Computed values

Q: What does r2SCAN give for intermetallic Mg<sub>4</sub>IrPd<sub>3</sub> (P4/mmm)?
A: The N(E<sub>F</sub>) with SOC is 0.28 per eV per atom.

Q: What does r2SCAN give for intermetallic NiSn (Pbam)?
A: The N(E<sub>F</sub>) with SOC is 0.34 per eV per atom.

Task: estimate the r2SCAN result for Au<sub>8</sub>Ge<sub>2</sub>Bi (C2/m).
Answer: N(E<sub>F</sub>) with SOC 0.35 per eV per atom

Task: estimate the r2SCAN result for intermetallic ScHf<sub>3</sub>Ru<sub>4</sub> (Pmmm).
Answer: N(E<sub>F</sub>) with SOC 0.22 per eV per atom and cohesive energy with SOC 6.65 eV/atom

Q: What does r2SCAN give for zinc antimonide (Zn<sub>6</sub>Sb) (P4/mmm)?
A: The N(E<sub>F</sub>) with SOC is 0.32 per eV per atom.

Task: estimate the r²SCAN+rVV10 result for cesium lithium europium iodide (Cs<sub>2</sub>LiEuI<sub>6</sub>) (Fm-3m).
Answer: N(E<sub>F</sub>) with SOC 0.65 per eV per atom

Task: estimate the r2SCAN result for barium platinum indium antimonide (Ba<sub>2</sub>Pt<sub>4</sub>In<sub>3</sub>Sb) (P-4m2).
Answer: N(E<sub>F</sub>) with SOC 0.38 per eV per atom

Q: What does r2SCAN give for intermetallic MgPt<sub>3</sub>Zn<sub>2</sub> (P4/mmm)?
A: The N(E<sub>F</sub>) with SOC is 0.20 per eV per atom and the cohesive energy with SOC is 4.04 eV/atom.